Simulation summary

## Ge (Fd-3m, no. 227), uniaxial tension along [100] superimposed on a constant hydrostatic pressure of 8 GPa, other stress components relaxed, stress and strain relative to the hydrostatic state
r2SCAN results
strain enthalpy (at 15% tensile strain): 169.6 meV/atom
strain enthalpy (at 17.5% tensile strain): 226.1 meV/atom
strain enthalpy (at 20% tensile strain): 287.0 meV/atom

## Al (Fm-3m, no. 225), uniaxial tension along [100] superimposed on a constant hydrostatic pressure of 8 GPa, other stress components relaxed, stress and strain relative to the hydrostatic state
r2SCAN results
strain enthalpy (at 1% tensile strain): 0.6 meV/atom
strain enthalpy (at 2.5% tensile strain): 3.8 meV/atom
strain enthalpy (at 5% tensile strain): 14.8 meV/atom
strain enthalpy (at 7.5% tensile strain): 32.2 meV/atom
strain enthalpy (at 10% tensile strain): 55.4 meV/atom
strain enthalpy (at 12.5% tensile strain): 83.7 meV/atom